First-principles data

crystal	symmetry	system	theory	Voronoi spin population of the atom [electrons]	s-orbital spin population in the atom's PAW sphere [electrons]	site-projected net spin of p character (PAW sphere) [electrons]
diamond cubic Si	Fd-3m	substitutional nickel atom, charge -2, spin 1, about C3v symmetry, nucleus: Si with 4 Si at 2.33 to 2.36 Å, 3.75 Å from the atom with the most spin, mean of 3 alike	HSE06 hybrid DFT	0.018	0.003	0.008